Cs2TiNb6O18 (P-3m1): theory against experiment

Density: calculated: r²SCAN 4.73 g/cm³ | lab: 4.78 g/cm³ (powder)